Calculated properties

MACE-MPA-0 (machine-learned potential) gives Y2CoRu2 [Immm] a shear modulus (Hill average) of 32.63 GPa, a Young's modulus (Hill average) of 89.06 GPa, a Poisson's ratio (Hill average) of 0.365, a longitudinal speed of sound in a polycrystal of 4.559 km/s, a transverse speed of sound in a polycrystal of 2.102 km/s and an elastic Debye temperature of 260.9 K.
SevenNet-l3i5 (machine-learned potential) gives Mn3Sn2Se2 [R-3m] a shear modulus (Hill average) of 30.04 GPa, a Young's modulus (Hill average) of 82.34 GPa, an elastic constant C11 of 173.5 GPa, an elastic constant C12 of 69.66 GPa, an elastic constant C13 of 73.03 GPa and an elastic constant C33 of 175.7 GPa.
PET-OMat-S (machine-learned potential) predicts that NbMoC2 [P-6] has a shear modulus (Hill average) of 171.6 GPa, a Young's modulus (Hill average) of 434.3 GPa, a highest zone-centre vibration of the computed cell of 720.8 cm⁻¹, an energy relative to the P-62m order of -1.769 meV/atom, a Poisson's ratio (Hill average) of 0.266 and a longitudinal speed of sound in a polycrystal of 8.202 km/s.
PET-OMat-S (machine-learned potential) predicts that Mn13Co2 [C2/m] has a shear modulus (Hill average) of 85.92 GPa, a Young's modulus (Hill average) of 201.0 GPa, a Poisson's ratio (Hill average) of 0.170, a longitudinal speed of sound in a polycrystal of 5.108 km/s, a transverse speed of sound in a polycrystal of 3.221 km/s and an elastic Debye temperature of 472.8 K.
MACE-MPA-0+D3(BJ) (machine-learned potential) predicts that AlScGe2O7 [C2] has a shear modulus (Hill average) of 44.60 GPa, a Young's modulus (Hill average) of 122.1 GPa, a Poisson's ratio (Hill average) of 0.369, a longitudinal speed of sound in a polycrystal of 7.046 km/s, a transverse speed of sound in a polycrystal of 3.213 km/s and an elastic Debye temperature of 477.6 K.
MACE-MPA-0 (machine-learned potential) predicts that Pb7SnSe8 [Fm-3m] (fixed Pb7SnS8 cell) has a shear modulus (Hill average) of 23.03 GPa, a Young's modulus (Hill average) of 62.49 GPa, an elastic constant C11 of 164.4 GPa, an elastic constant C12 of 26.93 GPa, an elastic constant C44 of 8.68 GPa and a Poisson's ratio (Hill average) of 0.357.
PET-OMat-S (machine-learned potential) predicts that AuPd4In [Cmmm] has a shear modulus (Hill average) of 41.53 GPa, a Young's modulus (Hill average) of 113.7 GPa, a Poisson's ratio (Hill average) of 0.369, a longitudinal speed of sound in a polycrystal of 4.019 km/s, a transverse speed of sound in a polycrystal of 1.833 km/s and an elastic Debye temperature of 241.6 K.
PET-OMat-S (machine-learned potential) predicts that CaLaPt2Ni6B2 [P6/mmm] has a shear modulus (Hill average) of 59.56 GPa, a Young's modulus (Hill average) of 157.6 GPa, an elastic constant C11 of 221.9 GPa, an elastic constant C12 of 112.1 GPa, an elastic constant C13 of 99.72 GPa and an elastic constant C33 of 273.3 GPa.